With the learned potential PET-MAD, at its own relaxed structure and not DFT's, we obtain for Y4ScSi3 [#140] a mean atomic volume of the MLFF-optimized structure of 23.70 Å³ per atom, a formation energy ΔE_f with structures relaxed and evaluated by a machine-learned interatomic potential of -0.770 eV atom⁻¹ and a ΔE_MLIP vs. competing phases (all phases MLIP-relaxed) of 35 meV per atom.